Calculated properties

## La2W2O9 (P-1)
r2SCAN results
energy of formation: -3.03 eV/atom
measured: formation enthalpy -3707 kJ/mol

## ZnAl2S4(110) surface (I-4)
r²SCAN+rVV10 results
surface energy: 0.98 J/m2

## CaW2O6 (Pnma)
HSE06 results
energy of formation: -2.31 eV/atom

## CdMnTeO6(0001) surface (P312)
r²SCAN+U results
surface energy: 0.86 J/m2